Calculated properties

| crystal | space group | functional | result |
|---|---|---|---|
| Rb2EuCdBi2 | P-4m2 | r²SCAN+rVV10 shifted to the HSE06 gap | refractive index at long wavelengths 3.11; electronic permittivity 9.66; refractive index at 589 nm 3.38; birefringence at long wavelengths 0.187; birefringence at 589 nm 0.008; onset of direct absorption at 1 per μm 0.80 eV |
| PdZrHf | #123 | DFT (r2SCAN) | permittivity at 633 nm (ε1) -1.8; permittivity at 633 nm (ε2) 32 |
| Cd2KCl5 | #63 | r²SCAN+rVV10 | hole mass (along c) 0.47 m_e; hole mass (along b) 8.2 m_e; hole mass (along a) 36 m_e |
| magnesium germanium nitride (MgGeN2) | #8 | r²SCAN + spin-orbit coupling | valence spin splitting 0.00 meV; conduction spin splitting 0.00 meV |
| Sn3AuCu4La2 | #115 | DFT (r2SCAN) | electrons per atom (filled shells, La 5d) 2.2; band centre from the Fermi level (filled shells, La 5d) -2.35 eV; electrons per atom (filled shells, La 4f) 0.2; band centre from the Fermi level (filled shells, La 4f) -1.73 eV; electrons per atom (filled shells, Cu 3d) 9.7; band centre from the Fermi level (filled shells, Cu 3d) -3.19 eV |
| C4H7LiO6 | #14 | r²SCAN+rVV10 | field gradient Vzz (Li) 0.127 ×10²¹ V/m²; field gradient's asymmetry (Li) 0.67; quadrupole coupling size (Li) 0.123 MHz; highest NQR line (Li) 0.066 MHz |
| DyVO4 | I41/a | DFT (r2SCAN) | electron density of states mass 3.8 m_e; effective density of conduction states at 300 K 1.9e+20 per cm³; distance to the next conduction band 0.00 eV; hole mass 3.0 m_e; hole density of states mass 5.8 m_e; effective density of valence states at 300 K 3.5e+20 per cm³ |
| Hf5ZrZn4 | P4/mmm | DFT (r2SCAN) | mean interband ε2 from 800 to 2500 nm 35 |
| Sc2NbPd9 | P4/mmm | DFT (r2SCAN) | field gradient Vzz (Sc) 0.19 ×10²¹ V/m²; field gradient's asymmetry (Sc) 0.00; quadrupole coupling size (Sc) 1.00 MHz; highest NQR line (Sc) 0.215 MHz; field gradient Vzz (Nb) -1.27 ×10²¹ V/m²; field gradient's asymmetry (Nb) 0.00 |
| Sn4FeMn | #140 | DFT (r2SCAN) | states at Fermi level with spin-orbit coupling 0.27 per eV per atom |
| MgMnB14 | Imma | DFT (r2SCAN) | field gradient Vzz (Mg) 1.62 ×10²¹ V/m²; field gradient's asymmetry (Mg) 0.70; quadrupole coupling size (Mg) 7.77 MHz; highest NQR line (Mg) 2.16 MHz; field gradient Vzz (Mn) 9.03 ×10²¹ V/m²; field gradient's asymmetry (Mn) 0.88 |
| Hf15SrO31 | #1 | r²SCAN shifted to the HSE06 gap | onset of direct absorption at 1 per μm 5.10 eV; calculated onset above band gap 0.29 eV; onset of direct absorption at 10 per μm 6.40 eV; direct absorption at 589 nm 0.00 per μm; efficiency of an ideal solar cell 0.5 μm thick by direct absorption 0.0 % |
| Tl2SbCl5 | #5 | r²SCAN+rVV10 shifted to the HSE06 gap | refractive index at long wavelengths 1.98; electronic permittivity 3.92; refractive index at 589 nm 2.07; birefringence at long wavelengths 0.092; birefringence at 589 nm 0.082; Abbe number 13 |
| Tl2Zr(BO3)2 | R-3m | r²SCAN+rVV10 | field gradient Vzz (B) 2.68 ×10²¹ V/m²; field gradient's asymmetry (B) 0.00; quadrupole coupling size (B) 2.63 MHz; highest NQR line (B) 1.31 MHz; field gradient Vzz (O) -5.28 ×10²¹ V/m²; field gradient's asymmetry (O) 0.93 |
| cubic IrNiSr2O6 | - | r²SCAN+U | magnetic moment 0.00 μB per atom |
| Mg2Sc6ON | #225 | DFT (r2SCAN) | field gradient Vzz (N) 0.00 ×10²¹ V/m² |
| TiNaCsSe3 | #63 | r²SCAN+rVV10 | formation energy -1.42 eV per atom |
| RbNaRu2O8 | P2/c | hybrid DFT (HSE06) | calculated band gap 1.52 eV |
| Na2Ca3PaTe6 | C2/m | r²SCAN+rVV10 | field gradient Vzz (Na) 0.059 ×10²¹ V/m²; field gradient's asymmetry (Na) 0.40; quadrupole coupling size (Na) 0.149 MHz; highest NQR line (Na) 0.076 MHz |
| cubic strontium zirconate | - | r²SCAN shifted to the HSE06 gap | refractive index at long wavelengths 1.97; electronic permittivity 3.87; refractive index at 589 nm 2.00; Abbe number 38; onset of direct absorption at 1 per μm 5.30 eV; calculated onset above band gap 0.43 eV |
| GaRuMnV | #99 | DFT (r2SCAN) | unscreened plasma energy of free electrons 3.38 eV; least unscreened plasma energy over polarisations 1.15 eV; lowest plasmon 19.11 eV; sunlight absorbed by an opaque piece 45 %; daylight through a 10 nm film 16 %; width of hyperbolic range 0.06 eV |
| Mg8La | #139 | DFT (r2SCAN) | interband ε2 (0.5 eV) 66; interband ε2 (0.75 eV) 103; interband ε2 (1 eV) 66; interband ε2 (1.25 eV) 47; interband ε2 (1.5 eV) 38; interband ε2 (2 eV) 21 |
| GaSF | #58 | r²SCAN+rVV10 | electron mass within layers 0.32 m_e; electron density of states mass 0.36 m_e; effective density of conduction states at 300 K 5.5e+18 per cm³; distance to the next conduction band 0.48 eV; hole mass 1.4 m_e; hole mass within layers 5.5 m_e |
| Y2NaSbO6 | #146 | DFT (r2SCAN) | electron mass (in the ab plane) 0.58 m_e; electron mass (along c) 0.53 m_e |